First-principles data

According to SevenNet-0 (machine-learned potential), Ni₅CoFe₂ (Pmmm, #47) has a ΔEf of -0.03 eV per atom.

At the DFT (r2SCAN) level, EuNiGe3 (I4mm) (remark: doubtful: it includes the strain energy of another functional's geometry) shows a ΔEf of -0.55 eV per atom.

At the hybrid DFT (HSE06) level, InBi₂S₄I (C2/m, #12) (remark: doubtful: it includes the strain energy of another functional's geometry) shows a ΔEf of -0.48 eV per atom.

According to r2SCAN+D3(BJ), Re₂TaS₃Se₃ (Cm, #8) (remark: doubtful: it includes the strain energy of another functional's geometry) has a ΔEf of -0.70 eV per atom.

According to PBEsol+D3(BJ), InGeTe₃ (R3̄, #148) (remark: doubtful: it includes the strain energy of another functional's geometry) has a ΔEf of -0.11 eV per atom.

At the DFT (r2SCAN) level, Mg₆S₂SeTe₃ (P3m1, #156) shows a ΔEf of -1.27 eV per atom.

According to DFT (r2SCAN), Co₂PdFe₂Mn (P4mm, #99) has a ΔEf of -0.22 eV per atom.

According to PBEsol+D3, lutetium orthoarsenate (P4/nbm, #125) (remark: doubtful: it includes the strain energy of another functional's geometry) has a ΔEf of -2.46 eV per atom.